{"compound": "amorphous HfO₂ with an OH density of 6.7 nm⁻², functionalized through Ru(chd)(CO)₃ → Ru(chd)(CO)₂* + CO, chd = cyclohexadiene", "system": "reaction Ru(chd)(CO)2* + H2 → RuH(CO)2(chd·H)* (and then RuC8H10O2 leaves to the gas), A = 1.19 nm² per cell", "method": "r2SCAN+rVV10", "remark": "not checked against measurements; a higher saddle may lie on the way; a lower path may exist; one patch of a glass that a learned potential made", "activation barrier relative to the adsorbed state [eV]": 0.83, "apparent activation energy relative to the separated reactants [eV]": 0.73}
{"compound": "hydroxylated monoclinic ZrO₂ (1̄11) surface with a bridging OH density of 4.5 nm⁻²", "system": "reaction Ru(C6H6)(chd) → Ru(C6H6)* + chd (Ru(C6H6)(chd) = (benzene)(1,3-cyclohexadiene)ruthenium), 1.33 nm² surface unit cell, gas-phase pressure of 10 Pa", "method": "transition-state theory on optB88-vdW//r2SCAN+rVV10", "remark": "r2SCAN+rVV10 missed its lab check on sticking probabilities; a lower path may exist", "log10 of the net rate per site in s⁻¹ at 150 °C, for this reaction in the absence of competing ones": -13.6, "log10 of the net rate per site in s⁻¹ at 250 °C, for this reaction in the absence of competing ones": -11.2, "log10 of the net rate per site in s⁻¹ at 350 °C, for this reaction in the absence of competing ones": -9.6, "log10 of the net rate per site in s⁻¹ at 450 °C, for this reaction in the absence of competing ones": -8.4}
{"compound": "OH-terminated wurtzite ZnO(0001) with a bridging hydroxyl density of 5.6 nm⁻²", "system": "reaction O-H* + Ru(EtCp)2 → O-Ru(EtCp)* + EtCpH (Ru(EtCp)2 = bis(ethylcyclopentadienyl)ruthenium), 1.08 nm² surface unit cell, gas-phase pressure of 10 Pa", "method": "transition-state theory on rev-vdW-DF2//r2SCAN+rVV10", "remark": "not checked against measurements; the polar slab has an unscreened field", "Ea for desorption of the gaseous product (Arrhenius, 250 °C) [eV]": 0.80, "log10 of the desorption rate constant of the gaseous product in s⁻¹ at 250 °C": 10.9}
{"compound": "a-Al₂O₃ at 7.2 OH nm⁻² with surface-bound O-Ru(EtCp)* from the Ru(EtCp)(dmpd) + O-H* ligand-exchange step with Hdmpd elimination", "system": "reaction Ru(EtCp)* + H2 → RuH(EtCp)* + H* (with that H on an atom that held the fragment), 1.11 nm² surface unit cell, gas-phase pressure of 10 Pa", "method": "transition-state theory on ωB97M-V//r2SCAN+rVV10", "remark": "not checked against measurements; one patch of a glass that a learned potential made; the slab has a lower form", "log10 of the rate constant of the reverse reaction in s⁻¹ at 250 °C": 6.8}
{"compound": "β-Si₃N₄(0001) slab carrying 6.0 OH and 6.0 NH surface groups per nm²", "system": "reaction O-H* + MoCl5 → O-MoCl4* + HCl at a full inhibitor layer of bis(dimethylamino)dimethylsilane (bound by SiMe2(NMe2)2 + H* → SiC4H12N* + C2H7N; 2.0 per nm²), A = 1.50 nm² per cell", "method": "optB88-vdW//r2SCAN+rVV10", "remark": "not checked against measurements; the slab has a lower form", "apparent activation energy relative to the separated reactants [eV]": 1.66, "activation barrier relative to the adsorbed state [eV]": 2.44, "ΔE‡ shift of the TS level by the inhibitor (inhibited − uninhibited, best site on each) [eV]": 1.68, "E(separated products) − E(separated reactants) [eV]": 1.14}
{"compound": "clean Cu(111)", "system": "reaction C4H9S* → C4H8S + H* at a full inhibitor layer of diethyl sulfide (bound by Et2S → C4H9S* + ½ H2; 2.7 per nm²), A = 1.48 nm² per cell", "method": "rev-vdW-DF2//r2SCAN+rVV10", "remark": "r2SCAN+rVV10 missed its lab check on layers' densities and losses", "reaction barrier [eV]": 1.18, "reaction energy before product desorption [eV]": 0.49, "ΔE_rxn (separated products) [eV]": 1.22, "byproduct desorption energy, E_des [eV]": 0.73}
{"compound": "disordered RuO₂ layer on Ru(0001), with 3.8 OH per nm² (a model of ruthenium's native oxide)", "system": "reaction [C4H9S]* + Ru(EtCp)2 → EtCp* + [C4H9S]Ru(EtCp) (Ru(EtCp)2 = bis(ethylcyclopentadienyl)ruthenium) at a full inhibitor layer of butanethiol (bound by BuSH + OH* → C4H9S* + H2O; 3.8 per nm²), 1.57 nm² surface unit cell, gas-phase pressure of 10 Pa", "method": "transition-state theory on r2SCAN+rVV10", "remark": "not checked against measurements; no saddle was found; one patch of a glass that a learned potential made; the products lie above the transition state; with estimated vibrations", "log10 of the reactive sticking coefficient at 250 °C": -32.2}
{"compound": "wurtzite CoO(0001) with 5.7 bridging OH per nm² (a model of native cobalt oxide)", "system": "inhibitor layer of trimethoxy(propyl)silane (bound by Si(nPr)(OMe)3 + H* → SiC5H13O2* + CH4O), A = 1.40 nm² per cell", "method": "rev-vdW-DF2//r2SCAN+rVV10", "remark": "r2SCAN+rVV10 missed its lab check on layers' densities and losses; this method nearly closes the oxide's gap", "stepwise reaction energy per added molecule for a coverage increase from 0 to 0.7 molecules/nm² [eV]": -0.78}
{"compound": "clean TiN(100) surface", "system": "reaction [C5H4N]* + Mo(CO)6 → [C5H4N]Mo(CO)5* + CO at a full inhibitor layer of pyridine (bound by pyridine → C5H4N* + ½ H2; 4.5 per nm²), A = 1.78 nm² per cell", "method": "optB88-vdW//r2SCAN+rVV10", "remark": "not checked against measurements; from a constrained structure, not a true saddle; its electronic state is in doubt", "activation barrier relative to the adsorbed state [eV]": 5.60}
{"compound": "clean W(110)", "system": "reaction MoO2Br2 → MoO2Br* + Br*, A = 1.13 nm² per cell", "method": "r2SCAN+rVV10", "remark": "the saddle may be that of another motion", "dTS(Mo–Br) of the bond cleaved in the reaction [Å]": 4.13, "lower bound on the saddle-point imaginary frequency [cm^-1]": 57, "ZPE(TS) − ZPE(separated reactants) [eV]": 0.01}
{"compound": "α-cristobalite SiO2(101) with 4.9 OCH3 per nm²", "system": "reaction HfCl4 → HfCl3* + Cl* (opening one of the surface's Si-O bonds), 1.63 nm² cell", "method": "r2SCAN+rVV10", "dTS(Hf–O) of the bond formed in the reaction [Å]": 2.05, "dTS(Cl–Si) of the bond formed in the reaction [Å]": 2.07, "dTS(Hf–Cl) of the bond cleaved in the reaction [Å]": 4.25, "dTS(O–Si) of the bond cleaved in the reaction [Å]": 2.29, "lower bound on the saddle-point imaginary frequency [cm^-1]": 128}
{"compound": "clean Pt(111)", "system": "reaction Ru(acac)2(CO)2 → C12H13O6Ru* + H* (by C-H scission; Ru(acac)2(CO)2 = bis(acetylacetonato)dicarbonylruthenium), A = 1.67 nm² per cell", "method": "optB88-vdW//r2SCAN+rVV10", "remark": "not checked against measurements; its electronic state is in doubt", "E(adsorbed products) − E(separated reactants) [eV]": -2.38}